r2SCAN+rVV10 gives the band of the wag of H bonded to Hf and Si (mixed with the bend of SiH bonded to Hf and two O; bend of OH bonded to two Hf; the higher in wavenumber of 2 such; one mode per cell) at the reacting site after the step O-H* + SiH3(NSi2H6) → O-SiH3* + disilazane on hydroxylated monoclinic HfO2(-111), with 2.3 terminal OH and 2.3 bridging OH per nm² (1.3 nm² cell) (remark: such values missed their lab check in r2SCAN+rVV10; the product may have lower forms) a wave number (harmonic) of 919 cm^-1 and a harmonic freq. (deuterated, H → D) of 675 cm^-1.